Ca2PaNpO8 (P2/m) by r2SCAN -> field gradient Vzz (Ca) 1.71 ×10²¹ V/m², field gradient's asymmetry (Ca) 0.71, quadrupole coupling size (Ca) 1.69 MHz, highest NQR line (Ca) 0.343 MHz, field gradient Vzz (Pa) 38.9 ×10²¹ V/m², field gradient's asymmetry (Pa) 0.57
Fe2P5O16 (P2/c) by r2SCAN+U -> field gradient Vzz (Fe) 1.24 ×10²¹ V/m², field gradient's asymmetry (Fe) 0.62
C₂₂H₂₆CuF₆N₆O₂Si (P1̄) by r2SCAN+rVV10 -> field gradient Vzz (O) -17.3 ×10²¹ V/m², field gradient's asymmetry (O) 0.84, quadrupole coupling size (O) 10.7 MHz, highest NQR line (O) 2.90 MHz
CaLa₂Te₃ (Immm) by r2SCAN+rVV10 -> field gradient Vzz (Ca) 0.46 ×10²¹ V/m², field gradient's asymmetry (Ca) 0.30, quadrupole coupling size (Ca) 0.456 MHz, highest NQR line (Ca) 0.097 MHz, field gradient Vzz (La) 0.68 ×10²¹ V/m², field gradient's asymmetry (La) 0.70
La2PtCuAs2O2 (P-4m2) by r2SCAN -> field gradient Vzz (La) 8.97 ×10²¹ V/m², field gradient's asymmetry (La) 0.04, quadrupole coupling size (La) 44.7 MHz, highest NQR line (La) 9.57 MHz, field gradient Vzz (Cu) 1.29 ×10²¹ V/m², field gradient's asymmetry (Cu) 0.00
Co₂MgZr₃ (P4/mmm) by r2SCAN -> field gradient Vzz (Mg) 0.12 ×10²¹ V/m², field gradient's asymmetry (Mg) 0.00, quadrupole coupling size (Mg) 0.565 MHz, highest NQR line (Mg) 0.169 MHz, field gradient Vzz (Co) -0.26 ×10²¹ V/m², field gradient's asymmetry (Co) 0.00
CCrV (P3m1) by r2SCAN -> field gradient Vzz (V) -0.70 ×10²¹ V/m², field gradient's asymmetry (V) 0.31, quadrupole coupling size (V) 0.876 MHz, highest NQR line (V) 0.186 MHz, field gradient Vzz (Cr) -2.42 ×10²¹ V/m², field gradient's asymmetry (Cr) 0.07
LiLa2Ge4Si2 (Cmmm) by r2SCAN -> field gradient Vzz (Li) -0.01 ×10²¹ V/m², field gradient Vzz (La) 3.19 ×10²¹ V/m², field gradient's asymmetry (La) 0.57, quadrupole coupling size (La) 15.9 MHz, highest NQR line (La) 3.29 MHz, field gradient Vzz (Si) -2.14 ×10²¹ V/m²